Computed values

1. LaOsSi₃ (I4mm, #107), cell and coordinates from the r²SCAN meta-GGA: r2SCAN+SOC + Boltzmann transport with a constant mean free path (remark: not checked against measurements) transverse Lorentz-force magnetoresistance Δρ/ρ (mean over three axes, B × MFP = 100 T nm) 0.63 %, transverse Lorentz-force magnetoresistance Δρ/ρ (mean over three axes, B × MFP = 1000 T nm) 24 %, orbital Δρ/ρ (B ∥ I, three-axis average, Bℓ = 100 T nm) 0.21 %, orbital Δρ/ρ (B ∥ I, three-axis average, Bℓ = 1000 T nm) 6.6 %